MS2 run on NaLiB2C2 (P-6m2), +3% uniaxial strain along [0001], other dimensions held finished: conduction-band effective mass = 1.11 m0
HSE06+D3 run on Hf2SnS2Se4 (P3m1), at 1 GPa finished: conduction-band effective mass = 0.43 m0
vdW-DF-cx run on bromoform (CHBr3) (P63), at 8 GPa finished: conduction-band effective mass = 0.72 m0
r²SCAN run on ordered Ge0.5Sn0.5Se0.25Te0.75 (C2/m) (remark: doubtful: the gap is so narrow that the bands may be inverted) finished: conduction-band effective mass = 0.12 m0